First-principles data

Task: estimate the DFT-r2SCAN result for orthorhombic Cu2SiSe3 (Cmc21, #36).
Answer: volume per atom 20.7 Å³/atom

Q: What does WC give for Zn replacing Ga in trigonal GaBAs2 (P3m1, #156) (on 1 of 9 sublattice sites) (remark: doubtful: it includes the strain energy of another functional's geometry)?
A: The energy of substitution is 0.13 eV.

Q: What does DFT-PBEsol give for monoclinic La2ScZrAs4 (P2/m, #10)?
A: The DOS within ~0.4 eV of EF is 0.296 states/eV per atom.

Q: What does DFT-r2SCAN give for Sr substituting for K in KTaO3 (Pm-3m) (25% Sr)?
A: The calculated maximum bandgap in the neighbourhood of the Fermi energy is 2.853 eV and the calculated energy separation between the highest filled and lowest empty states is 0.000 eV.
When undoped KTaO3 (cubic perovskite, Pm-3m) is measured, the band gap is 3.57 eV (electroreflectance).

Task: estimate the DFT-HSE06 result for triclinic W2RuSe4 (P-1, #2).
Answer: calculated maximum bandgap in the neighbourhood of the Fermi energy 1.088 eV and calculated energy separation between the highest filled and lowest empty states 1.088 eV

Task: estimate the DFT-r2SCAN result for Bi replacing Sb in monoclinic Hf10VSnSb4 (C2, #5) (on 1 of 8 sublattice sites).
Answer: energy of substitution 1.00 eV

Q: What does mBEEF give for monoclinic AuO(001) (C2/c, #15) (5.1 Å slab) (remark: doubtful: it includes the strain energy of another functional's geometry)?
A: The specific surface energy is 1.00 J m-2.

Q: What does TASK give for L12 ZrPt3(111) (Pm-3m, #221) (6.9 Å slab)?
A: The DOS within ~0.2 eV of EF is 0.587 states/eV per atom.

Q: What does DFT-PBEsol give for Ni replacing Cu in tetragonal YCuOSe (P4/nmm, #129) (on 1 of 8 sublattice sites)?
A: The energy of substitution is 0.53 eV.

Q: What does DFT-PBEsol give for trigonal ScInW2O8 (P-3m1, #164) (remark: doubtful)?
A: The directionally averaged hole effective mass (harmonic mean) is 1.668 mₑ.

Q: What does DFT-HSE06 give for Ge replacing Si (site 2 of 3) in tetragonal Y2RuIr3Si4 (P-4m2, #115) (on 1 of 16 sublattice sites)?
A: The energy of substitution is 0.66 eV.

Task: estimate the DFT-HSE06 result for C replacing Se in tetragonal Bi2O2Se (I4/mmm, #139) (on 1 of 5 sublattice sites).
Answer: c 12.54 angstrom, average distance from the dopant site to its 20 nearest neighbors 3.638 angstrom and relative variation of the volume per atom 6.498 %

Task: estimate the DFT-r2SCAN result for orthorhombic Y2Ge5(100) (Pmmn, #59) (9.7 Å slab).
Answer: work function Φ 3.98 eV

Q: What does DFT-r2SCAN give for cubic Rb2AcOsO6 (Fm-3m, #225)?
A: The DOS within ~0.4 eV of EF is 0.506 states/eV per atom.

Q: What does DFT-HSE06 give for the neutral Cu vacancy in hexagonal Ba4IrCuZn2 (P-6m2, #187) (periodic cell with 32 atoms)?
A: The DOS within ~0.4 eV of EF is 0.650 states/eV per atom.

Task: estimate the MACE-MPA-0 (machine-learned potential) result for monoclinic NiAg2Cu4 (Cm, #8).
Answer: volume per atom 13.6 Å³/atom

Task: estimate the DFT-r2SCAN result for orthorhombic Mg2ZnO3 (Cmmm, #65).
Answer: volume per atom 9.4 Å³/atom

Q: What does DFT-r2SCAN give for CsK4CuBi2 (R-3m)?
A: The heat of formation is -0.43 eV/atom.

Task: estimate the DFT-HSE06 result for Ir substituting for Si (site 1 of 3) in HP2-SiS2 (P21/c) (1 in 12).
Answer: calculated maximum bandgap in the neighbourhood of the Fermi energy 1.358 eV, calculated energy separation between the highest filled and lowest empty states 1.358 eV, total magnetization of the cell 1 Bohr magnetons and maximum site-projected spin moment 0.433 Bohr magnetons

Q: What does DFT (LDA) give for the neutral Zn vacancy (site 2 of 3) in 6H-ZnS (periodic cell with 36 atoms) (remark: doubtful)?
A: The total magnetization of the cell is 0.000 Bohr magnetons.

Q: What does DFT-PBEsol give for the (11-20) surface of Co3PdNi (R3m) (7.6 Å film)?
A: The mean nearest-neighbour distance is 2.373 angstrom, the film thickness (nucleus to nucleus) is 6.861 angstrom and the minimum interatomic distance is 2.300 angstrom.

Task: estimate the r2SCAN+D3(BJ) result for a 2D slab of rhombohedral CaMgP2Se6 (R3, #146) (1 monolayer).
Answer: electron affinity χ 3.98 eV

Task: estimate the DFT-r2SCAN result for the (110) surface of La2InGa (Fm-3m) (13.5 Å film).
Answer: specific surface energy 0.88 J m-2

Task: estimate the MACE-MPA-0 (machine-learned potential) result for orthorhombic Mn2Fe3Ni7 (F222, #22).
Answer: Hill-averaged shear modulus GH 89.14 GPa, VRH Young's modulus 227.8 GPa and Poisson's ratio (Hill) 0.278

Task: estimate the DFT-PBEsol result for trigonal NaSrGaF6 (P312, #149).
Answer: calculated maximum bandgap in the neighbourhood of the Fermi energy 6.203 eV and calculated energy separation between the highest filled and lowest empty states 6.203 eV

Task: estimate the DFT-r2SCAN result for Mo replacing Y in M-type YTaO4 (on 1 of 8 sublattice sites).
Answer: energy of substitution 7.30 eV

Task: estimate the DFT-r2SCAN result for Rh replacing Pb in rock-salt PbSe (Fm-3m, #225) (on 1 of 16 sublattice sites).
Answer: total magnetization of the cell 0.997 Bohr magnetons and maximum site-projected spin moment 0.648 Bohr magnetons

Task: estimate the DFT-r2SCAN result for a (10-10)-oriented film of Mg3Y3Zn2Al (thickness t ≈ 13 Å (ordered-cell indices), Gd substitution at the outermost Y sites).
Answer: DOS within ~0.2 eV of EF 0.630 states/eV per atom, spin polarisation in the vicinity of the Fermi level 8.44 % and maximum site-projected spin moment 7.412 Bohr magnetons

Q: What does DFT-HSE06 give for Co replacing Be in zinc-blende BeSe (on 1 of 16 sublattice sites)?
A: The calculated maximum bandgap in the neighbourhood of the Fermi energy is 2.859 eV, the calculated energy separation between the highest filled and lowest empty states is 2.859 eV, the total magnetization of the cell is 3 Bohr magnetons and the maximum site-projected spin moment is 2.529 Bohr magnetons.
As measured, undoped BeSe (F-43m) has a band gap of 4.2 eV.

Task: estimate the rVV10 result for triclinic Co4Se4Br3Cl (P1, #1) (remark: doubtful: it relaxed to a cell whose proportions differ from the given one's by over 8%).
Answer: volume per atom 20.7 Å³/atom

Q: What does HISS+SOC give for cubic NaBaHgBi (F-43m, #216)?
A: The calculated bandgap energy is 0.71 eV.

Q: What does DFT (LDA) give for the neutral In vacancy (site 7 of 7) in monoclinic In7AlP4As4 (Pm, #6) (32-atom cell, μi = μi(pure element)) (remark: doubtful: it includes the strain energy of another functional's geometry)?
A: The formation energy E_f is 3.94 eV.